Computed values

formula & symmetry & system & method & remark & full width at half maximum of the emission band at 0 K for electron capture at charge +2 [eV] \\
\hline
monoclinic HfO2 & P21/c, No. 14 & boron at an interstitial site (B_i), overall spin moment 1 μB when the defect charge is +2, 0 μB when it is +1, metastable arrangement when it is +2 & HISS & one charge is never the lowest (negative U); such values missed their lab check & 0.60 \\